DFT results

Within DFT (r2SCAN), tetragonal RbLaBe4P4 (space group No. 123) (ISPIN = 1) is found to have an atomic volume of 17.7 Å^3/atom.
Within DFT (r2SCAN), CsRb3O2 (space group P-4m2) is found to have a mass per unit volume of 4.32 g/cm³, a formation energy with respect to competing phases of 26 meV/atom and a cohesive energy of 2.48 eV/atom.
orthorhombic CaPdZn (space group No. 62) was studied in DFT (r2SCAN), where its atomic volume equals 19.9 Å^3/atom.
orthorhombic ScHS2 (space group No. 36) was studied in vdW-DF3-opt2, where its mass per unit volume equals 2.37 g/cm³ and its formation energy with respect to competing phases equals 33 meV/atom.